With r²SCAN+rVV10, we obtain for half-Heusler GdPtSb a volume of 24.0 Å³/atom.